Simulation summary

crystal	symmetry	system	method	remark	formation energy E_f [eV]
CaMg8Al4	C2/m	Mg_{Al}^0 defect, pure-element reservoirs, 26-atom supercell	revTPSS	doubtful: it includes the strain energy of another functional's geometry	0.21
Y2Cu3GaGe4	P-4m2	V_{Ge}^0 defect (site 2 of 3), pure-element reservoirs, 30-atom supercell	GGA-PBEsol	-	0.98
ZrTaSeTe3	P3m1	neutral Ta-on-Zr antisite, 24-atom cell, from the pure elements	r²SCAN+D3(BJ)	-	2.11
HgGa2Se3Te	P1	neutral Te vacancy, 35-atom cell, from the pure elements	r²SCAN+D3(BJ)-ATM	doubtful: it includes the strain energy of another functional's geometry	1.87